Simulation summary

[HSE] Cu2In2TeS3 (space group C2, #5): V/N = 23.6 Å³/atom
[r²SCAN] AgAlTe3 (space group Pnma, #62): density ρ = 5.60 g/cm³, energy relative to the most stable decomposition products = 55 meV/atom, cohesion energy = 2.95 eV per atom
[r²SCAN, from the Fermi surface] IrSi2 (space group Fm-3m): average Drude plasma frequency = 6.54 eV
[r²SCAN] ZrNb12N (space group I4/mmm): theoretical Eg = 0.00 eV